First-principles data

* NaPrTe₂ (space group Fd3̄m, no. 227), vacant Te site (VTe): r²SCAN+rVV10 with HSE06 band edges (remark: further charges may be stable) full width at half maximum of the emission band at 300 K for hole capture at charge +1 0.37 eV
* GeO (space group Pca2₁, no. 29), Ga-on-Ge substitution (GaGe): r²SCAN+rVV10 with HSE06 band edges (remark: further charges may be stable) acceptor ionization energy (0/-) 1.00 eV, (0/-) charge transition level below the CBM 1.72 eV
* Si-I, Se substitutional paired with interstitial Ni (Se_Si–Niᵢ): r2SCAN (2+/+) charge transition level above the VBM 0.14 eV, (+/0) charge transition level above the VBM 0.43 eV
* (101̄0)-oriented D019 MoIr₃ surface, outermost layer 2 Ir, subsurface MoIr: r2SCAN perpendicular relaxation of the outermost iridium atoms away from the slab's central plane -0.13 angstrom